Sr2MnTaO6 (P21/c)
functional: r2SCAN+U
rms atomic displacement of strontium per Cartesian direction at 0 K: 0.041 angstrom
rms atomic displacement of manganese per Cartesian direction at 0 K: 0.036 angstrom
rms atomic displacement of tantalum per Cartesian direction at 0 K: 0.026 angstrom
rms atomic displacement of oxygen per Cartesian direction at 0 K: 0.059 angstrom

NiPdF6 (R-3)
functional: r2SCAN+U
rms atomic displacement of nickel per Cartesian direction at 0 K: 0.040 angstrom
rms atomic displacement of palladium per Cartesian direction at 0 K: 0.032 angstrom
rms atomic displacement of fluorine per Cartesian direction at 0 K: 0.060 angstrom

cubic Co4B6O13 (I-43m)
functional: r2SCAN+U
rms atomic displacement of cobalt per Cartesian direction at 0 K: 0.039 angstrom
rms atomic displacement of boron per Cartesian direction at 0 K: 0.048 angstrom
rms atomic displacement of oxygen per Cartesian direction at 0 K: 0.049 angstrom

LiInRh4O8 (F-43m)
functional: r²SCAN
rms atomic displacement of lithium per Cartesian direction at 0 K: 0.088 angstrom
rms atomic displacement of indium per Cartesian direction at 0 K: 0.033 angstrom
rms atomic displacement of rhodium per Cartesian direction at 0 K: 0.029 angstrom
rms atomic displacement of oxygen per Cartesian direction at 0 K: 0.050 angstrom

Pr2O2(CN2) (P-3m1)
functional: r²SCAN
rms atomic displacement of praseodymium per Cartesian direction at 0 K: 0.032 angstrom
rms atomic displacement of carbon per Cartesian direction at 0 K: 0.059 angstrom
rms atomic displacement of oxygen per Cartesian direction at 0 K: 0.055 angstrom
rms atomic displacement of nitrogen per Cartesian direction at 0 K: 0.066 angstrom

cubic zinc scandium sulfide ZnSc2S4 (Fd-3m)
functional: r²SCAN
rms atomic displacement of zinc per Cartesian direction at 0 K: 0.047 angstrom
rms atomic displacement of scandium per Cartesian direction at 0 K: 0.047 angstrom
rms atomic displacement of sulfur per Cartesian direction at 0 K: 0.050 angstrom

tetragonal MgGa2SiN4 (I-42m)
functional: r²SCAN
rms atomic displacement of magnesium per Cartesian direction at 0 K: 0.048 angstrom
rms atomic displacement of gallium per Cartesian direction at 0 K: 0.035 angstrom
rms atomic displacement of silicon per Cartesian direction at 0 K: 0.038 angstrom
rms atomic displacement of nitrogen per Cartesian direction at 0 K: 0.048 angstrom

monoclinic calcium indium tin telluride CaIn2SnTe4 (P2/m)
functional: r2SCAN+rVV10
rms atomic displacement of calcium per Cartesian direction at 0 K: 0.056 angstrom
rms atomic displacement of indium per Cartesian direction at 0 K: 0.048 angstrom
rms atomic displacement of tin per Cartesian direction at 0 K: 0.047 angstrom
rms atomic displacement of tellurium per Cartesian direction at 0 K: 0.043 angstrom

tetragonal sodium lead lanthanum sulfide NaPb2LaS4 (I4/mmm)
functional: r2SCAN+rVV10
rms atomic displacement of sodium per Cartesian direction at 0 K: 0.075 angstrom
rms atomic displacement of lead per Cartesian direction at 0 K: 0.038 angstrom
rms atomic displacement of lanthanum per Cartesian direction at 0 K: 0.038 angstrom
rms atomic displacement of sulfur per Cartesian direction at 0 K: 0.057 angstrom

orthorhombic Ba2OI2 (Ibam)
functional: r2SCAN+rVV10
rms atomic displacement of barium per Cartesian direction at 0 K: 0.043 angstrom
rms atomic displacement of oxygen per Cartesian direction at 0 K: 0.064 angstrom
rms atomic displacement of iodine per Cartesian direction at 0 K: 0.048 angstrom

orthorhombic V-Au compound VAu2 (Immm)
functional: r²SCAN
rms atomic displacement of vanadium per Cartesian direction at 0 K: 0.043 angstrom
rms atomic displacement of gold per Cartesian direction at 0 K: 0.032 angstrom

tetragonal ordered PtCd0.5Zn0.5 (P4/mmm)
functional: r²SCAN
rms atomic displacement of platinum per Cartesian direction at 0 K: 0.031 angstrom
rms atomic displacement of cadmium per Cartesian direction at 0 K: 0.036 angstrom
rms atomic displacement of zinc per Cartesian direction at 0 K: 0.041 angstrom

orthorhombic sodium aluminum phosphide Na3AlP2 (Ibam)
functional: r²SCAN
rms atomic displacement of sodium per Cartesian direction at 0 K: 0.078 angstrom
rms atomic displacement of aluminum per Cartesian direction at 0 K: 0.053 angstrom
rms atomic displacement of phosphorus per Cartesian direction at 0 K: 0.055 angstrom

Zr5Sn3Si (P63/mcm)
functional: r²SCAN
rms atomic displacement of zirconium per Cartesian direction at 0 K: 0.037 angstrom
rms atomic displacement of tin per Cartesian direction at 0 K: 0.035 angstrom
rms atomic displacement of silicon per Cartesian direction at 0 K: 0.049 angstrom

MgBe2Te3 (Cc)
functional: r2SCAN+rVV10
rms atomic displacement of magnesium per Cartesian direction at 0 K: 0.060 angstrom
rms atomic displacement of beryllium per Cartesian direction at 0 K: 0.072 angstrom
rms atomic displacement of tellurium per Cartesian direction at 0 K: 0.039 angstrom

LiGaS2 (Pna21)
functional: r²SCAN
rms atomic displacement of lithium per Cartesian direction at 0 K: 0.091 angstrom
rms atomic displacement of gallium per Cartesian direction at 0 K: 0.044 angstrom
rms atomic displacement of sulfur per Cartesian direction at 0 K: 0.054 angstrom

orthorhombic Hf-Zr-Ga compound HfZrGa (Fmmm)
functional: r²SCAN
rms atomic displacement of hafnium per Cartesian direction at 0 K: 0.032 angstrom
rms atomic displacement of zirconium per Cartesian direction at 0 K: 0.037 angstrom
rms atomic displacement of gallium per Cartesian direction at 0 K: 0.039 angstrom

orpiment (As2S3) (P21/c)
functional: r2SCAN+rVV10
rms atomic displacement of arsenic per Cartesian direction at 0 K: 0.047 angstrom
rms atomic displacement of sulfur per Cartesian direction at 0 K: 0.058 angstrom

Ba2CaF6 (Immm)
functional: r²SCAN
rms atomic displacement of barium per Cartesian direction at 0 K: 0.037 angstrom
rms atomic displacement of calcium per Cartesian direction at 0 K: 0.052 angstrom
rms atomic displacement of fluorine per Cartesian direction at 0 K: 0.067 angstrom

monoclinic magnesium cobalt manganese oxide MgCo3MnO8 (C2)
functional: r2SCAN+U
rms atomic displacement of magnesium per Cartesian direction at 0 K: 0.056 angstrom
rms atomic displacement of cobalt per Cartesian direction at 0 K: 0.033 angstrom
rms atomic displacement of manganese per Cartesian direction at 0 K: 0.035 angstrom
rms atomic displacement of oxygen per Cartesian direction at 0 K: 0.049 angstrom

rock-salt ScSb (Fm-3m)
functional: r2SCAN+rVV10
rms atomic displacement of scandium per Cartesian direction at 0 K: 0.048 angstrom
rms atomic displacement of antimony per Cartesian direction at 0 K: 0.037 angstrom

trigonal cesium calcium magnesium chloride Cs3Ca2MgCl9 (P-3m1)
functional: r2SCAN+rVV10
rms atomic displacement of cesium per Cartesian direction at 0 K: 0.051 angstrom
rms atomic displacement of calcium per Cartesian direction at 0 K: 0.051 angstrom
rms atomic displacement of magnesium per Cartesian direction at 0 K: 0.059 angstrom
rms atomic displacement of chlorine per Cartesian direction at 0 K: 0.067 angstrom

trigonal europium magnesium antimonide EuMg2Sb2 (P-3m1)
functional: r2SCAN+rVV10
rms atomic displacement of europium per Cartesian direction at 0 K: 0.039 angstrom
rms atomic displacement of magnesium per Cartesian direction at 0 K: 0.060 angstrom
rms atomic displacement of antimony per Cartesian direction at 0 K: 0.039 angstrom

tetragonal Na5Eu4Si4O16F (I-4)
functional: r²SCAN
rms atomic displacement of sodium per Cartesian direction at 0 K: 0.074 angstrom
rms atomic displacement of europium per Cartesian direction at 0 K: 0.032 angstrom
rms atomic displacement of silicon per Cartesian direction at 0 K: 0.041 angstrom
rms atomic displacement of oxygen per Cartesian direction at 0 K: 0.061 angstrom
rms atomic displacement of fluorine per Cartesian direction at 0 K: 0.066 angstrom

tetragonal Co-Ga-Al compound Co3GaAl2 (P4/mmm)
functional: r²SCAN
rms atomic displacement of cobalt per Cartesian direction at 0 K: 0.037 angstrom
rms atomic displacement of gallium per Cartesian direction at 0 K: 0.037 angstrom
rms atomic displacement of aluminum per Cartesian direction at 0 K: 0.045 angstrom

trigonal SbTe (P-3m1)
functional: r2SCAN+rVV10
rms atomic displacement of antimony per Cartesian direction at 0 K: 0.044 angstrom
rms atomic displacement of tellurium per Cartesian direction at 0 K: 0.041 angstrom

trigonal barium hafnium tin oxide Ba3HfSn2O9 (P-3m1)
functional: r²SCAN
rms atomic displacement of barium per Cartesian direction at 0 K: 0.035 angstrom
rms atomic displacement of hafnium per Cartesian direction at 0 K: 0.026 angstrom
rms atomic displacement of tin per Cartesian direction at 0 K: 0.028 angstrom
rms atomic displacement of oxygen per Cartesian direction at 0 K: 0.060 angstrom

orthorhombic sodium rhodium hydride Na3RhH6 (Pnma)
functional: r²SCAN
rms atomic displacement of sodium per Cartesian direction at 0 K: 0.074 angstrom
rms atomic displacement of rhodium per Cartesian direction at 0 K: 0.041 angstrom
rms atomic displacement of hydrogen per Cartesian direction at 0 K: 0.152 angstrom

MgCr5S8 (I-4m2)
functional: r²SCAN
rms atomic displacement of magnesium per Cartesian direction at 0 K: 0.056 angstrom
rms atomic displacement of chromium per Cartesian direction at 0 K: 0.043 angstrom
rms atomic displacement of sulfur per Cartesian direction at 0 K: 0.049 angstrom

Sr4MnF10 (I4/m)
functional: r2SCAN+U
rms atomic displacement of strontium per Cartesian direction at 0 K: 0.039 angstrom
rms atomic displacement of manganese per Cartesian direction at 0 K: 0.049 angstrom
rms atomic displacement of fluorine per Cartesian direction at 0 K: 0.066 angstrom

triclinic CuSn(NH3)2(OH)6 (P-1)
functional: r2SCAN+rVV10
rms atomic displacement of nitrogen per Cartesian direction at 0 K: 0.071 angstrom
rms atomic displacement of hydrogen per Cartesian direction at 0 K: 0.140 angstrom
rms atomic displacement of copper per Cartesian direction at 0 K: 0.048 angstrom
rms atomic displacement of tin per Cartesian direction at 0 K: 0.036 angstrom
rms atomic displacement of oxygen per Cartesian direction at 0 K: 0.065 angstrom

triclinic copper tantalum oxide CuTa2O6 (P-1)
functional: r²SCAN
rms atomic displacement of copper per Cartesian direction at 0 K: 0.043 angstrom
rms atomic displacement of tantalum per Cartesian direction at 0 K: 0.027 angstrom
rms atomic displacement of oxygen per Cartesian direction at 0 K: 0.056 angstrom